Simulation summary

When CHNH2 on the Si-terminated C49-TiSi2(021) surface (a < c < b) is calculated with rev-vdW-DF2, the net Bader charge on the adsorbate is -0.82 e, the work function change on adsorption (one adsorbate per 1.36 nm²) is -0.52 eV and the highest harmonic wavenumber of the adsorbate is 3442 cm-1.

We ran rev-vdW-DF2 on Cp adsorbed on Si-terminated hexagonal MoSi2(10-11) and found that its net Bader charge on the adsorbate is -0.59 e, its work function change on adsorption (one adsorbate per 1.07 nm²) is -0.83 eV and its highest harmonic wavenumber of the adsorbate is 3136 cm-1.

When Al(NMe2)3 adsorbed on bare Cu(111) (coverage 0.67 per nm², intact) is calculated with r2SCAN+rVV10, the net Bader charge on the adsorbate is 0.20 e and the work function change on adsorption is -0.86 eV.

We ran r2SCAN+rVV10 on atomic Cl adsorbed on chlorinated rutile TiO2(110), with 2.6 terminal Cl and 2.6 bridging Cl per nm² (coverage 0.87 per nm²) (remark: a bond of the surface opens) and found that its net Bader charge on the adsorbate is -0.59 e, its vacuum level shift on adsorption is 0.00 eV and its magnitude of the adsorbate's Hirshfeld spin moment is 0.00 μB.

We ran rev-vdW-DF2 on CFC(O)O adsorbed on the Rh(211) surface and found that its net Bader charge on the adsorbate is -0.85 e, its work function change on adsorption (one adsorbate per 1.07 nm²) is 0.35 eV and its highest harmonic wavenumber of the adsorbate is 1384 cm-1.

We ran r2SCAN+rVV10 on BCl3 adsorbed on the bare (111) facet of Pd (coverage 0.95 per nm², intact) and found that its net Bader charge on the adsorbate is -0.17 e and its work function change on adsorption is -0.04 eV.

We ran r2SCAN+rVV10 on CF4 adsorbate on a clean CoSi2(111) substrate ending in a Si/Co/Si trilayer (coverage 0.91 per nm², intact) and found that its net Bader charge on the adsorbate is -0.03 e and its work function change on adsorption is -0.04 eV.

We ran r2SCAN+rVV10 on H adatom on a bare InP(110) slab (coverage 0.68 per nm²) and found that its net Bader charge on the adsorbate is -0.49 e, its vacuum level shift on adsorption is -0.12 eV and its magnitude of the adsorbate's Hirshfeld spin moment is 0.00 μB.

When Si* on Ru(0001) with 15.7 pre-adsorbed Si* per nm² (1.02 nm² cell) is calculated with rev-vdW-DF2 (remark: the layer is metastable), the net Bader charge on the adsorbate is 0.34 e, the work function change on adsorption is -0.16 eV and the highest harmonic wavenumber of the adsorbate is 295 cm-1.

When Mo(cyclo[C(CHCH3)CHCHCHCHCH])(PhEt) adsorbed on Mo(110) precovered with 4.6 CN per nm² (1.75 nm² cell, PhEt: ethylbenzene) is calculated with rev-vdW-DF2, the net Bader charge on the adsorbate is -0.96 e, the work function change on adsorption is -0.97 eV and the highest harmonic wavenumber of the adsorbate is 3090 cm-1.

When CH3N(C)CHCH(O)N(CH)CH3 adsorbed on the Co(0001) surface is calculated with rev-vdW-DF2, the net Bader charge on the adsorbate is -1.45 e, the work function change on adsorption (one adsorbate per 0.85 nm²) is -1.75 eV and the highest harmonic wavenumber of the adsorbate is 3033 cm-1.

We ran rev-vdW-DF2 on Cu(dmap)2 adsorbed on Al-terminated θ-CuAl2(001) precovered with 1.6 dmap per nm² (1.83 nm² cell, dmap: 1-dimethylamino-2-propoxide) (remark: the layer rearranges into a higher form than its reference, and a lower one may exist) and found that its net Bader charge on the adsorbate is -2.08 e, its work function change on adsorption is 0.37 eV and its highest harmonic wavenumber of the adsorbate is 3055 cm-1.

We ran rev-vdW-DF2 on Ir(cyclo[CCHCHCHCH])(CH2CHCHCH2) on Ir(211) and found that its net Bader charge on the adsorbate is -0.28 e, its work function change on adsorption (one adsorbate per 1.82 nm²) is -0.83 eV and its highest harmonic wavenumber of the adsorbate is 3106 cm-1.

We ran r2SCAN+rVV10 on HfCp(NMe2)3 adsorbed on Si(111), with one CH3 on each top Si atom (coverage 0.87 per nm², intact) and found that its net Bader charge on the adsorbate is 0.00 e and its vacuum level shift on adsorption is -0.03 eV.

We ran r2SCAN+rVV10 on SiMe2(NMe2)2 adsorbed on fluorinated monoclinic HfO2(001), with 7.6 bridging F per nm² (coverage 0.95 per nm², intact) (remark: one of several forms of this termination; the surface is metastable, as it has a lower form) and found that its net Bader charge on the adsorbate is 0.15 e and its vacuum level shift on adsorption is -1.12 eV.

We ran r2SCAN+rVV10 on Hf(OtBu)4 adsorbed on bare W(110) (coverage 0.67 per nm², intact) and found that its net Bader charge on the adsorbate is -0.73 e and its work function change on adsorption is -1.81 eV.